r²SCAN+rVV10 predicts that C12H18Au2CuN6 (space group P21) has a Pugh ratio (K/G) of 2.34, a longitudinal elastic wave velocity (v<sub>l</sub>) of 2.62 km/s, a shear sound velocity of 1.37 km/s, a mean acoustic wave velocity of 1.53 km/s, a Debye characteristic temperature of 208 K and a minimum lattice thermal conductivity κ<sub>min</sub> of 0.62 W/m·K. r2SCAN gives Pd<sub>3</sub>Rh<sub>2</sub>Fe<sub>4</sub> (space group P-3m1) a ΔH<sub>f</sub> of -0.1 eV/atom. r2SCAN gives PdMg<sub>5</sub> (space group Pmma) an average Bader volume of Mg of 14.1 Å3 and an average Bader volume of Pd of 52.1 Å3. r2SCAN gives AgMgLa<sub>6</sub> (space group I4/mmm) a ΔH<sub>f</sub> of -0.1 eV/atom. r2SCAN predicts that RhPtO<sub>2</sub> (space group R-3m) has an Im ε<sub>inter</sub> at ħω = 0.5 eV of 2.5, an Im ε<sub>inter</sub> at ħω = 0.75 eV of 7.2, an Im ε<sub>inter</sub> at ħω = 1 eV of 6.7, an Im ε<sub>inter</sub> at ħω = 1.25 eV of 6.3, an Im ε<sub>inter</sub> at ħω = 1.5 eV of 5.8 and an Im ε<sub>inter</sub> at ħω = 2 eV of 16. r²SCAN+rVV10 gives Ag2PtF6 (space group R-3) a Pugh ratio (K/G) of 6.47, a longitudinal elastic wave velocity (v<sub>l</sub>) of 2.69 km/s, a shear sound velocity of 0.96 km/s, a mean acoustic wave velocity of 1.10 km/s, a Debye characteristic temperature of 137 K and a minimum lattice thermal conductivity κ<sub>min</sub> of 0.45 W/m·K. HSE06 predicts that V<sub>6</sub>O<sub>11</sub>F (space group P1) has a calculated electronic band gap of 1.4 eV. r2SCAN predicts that CoRh2Ir (space group I4/mmm) has an Im ε<sub>inter</sub> at ħω = 3 eV of 17 and an Im ε<sub>inter</sub> at ħω = 5 eV of 5.3. r2SCAN gives AlInHf<sub>4</sub>C<sub>2</sub> (space group P-3m1) a g(E<sub>F</sub>) of 0.26 per eV per atom. r2SCAN predicts that AlAu<sub>2</sub>Mg (space group P4/mmm) has a ρλ along the worst axis of 12.0 ×10⁻¹⁶ Ω m². r2SCAN predicts that GaNiCo<sub>2</sub>Sc<sub>4</sub> (space group R-3m) has a real part of the dielectric function at 633 nm of 4.8 and an imaginary part of the relative permittivity at 633 nm of 15. r²SCAN+rVV10 predicts that LaSrBa<sub>2</sub>S<sub>4</sub> (space group P2/m) has an Im ε<sub>inter</sub> at ħω = 3 eV of 0.08 and an Im ε<sub>inter</sub> at ħω = 5 eV of 4.7. r2SCAN predicts that RuMoHf<sub>2</sub> (space group P4/mmm) has a bandwidth of hyperbolic dispersion of 0.00 eV and a mean imaginary part of the interband dielectric function from 800 to 2500 nm of 28. r²SCAN+rVV10 gives Y10Os2Br15 (space group P-1) a minimum Y–Os interatomic distance of 2.61 Å and a minimum Y–Br interatomic distance of 2.85 Å. r2SCAN predicts that Sc2IrZn (space group Fm-3m) has an Im ε<sub>inter</sub> at ħω = 3 eV of 11 and an Im ε<sub>inter</sub> at ħω = 5 eV of 11. r2SCAN predicts that Ti2Ta4W (space group P-1) has a ρλ along the worst axis of 10.5 ×10⁻¹⁶ Ω m².